At the rev-vdW-DF2 level, SiBr₂ adsorbed on the Si-terminated HfSi(210) surface (b < c < a) (remark: some starts fell apart, so it may be short-lived) shows a shortest bond from adsorbate Br to surface Hf of 2.77 Å, a shortest bond from adsorbate Si to surface Hf of 2.59 Å and a longest Br-Si bond length within the adsorbate of 2.48 Å.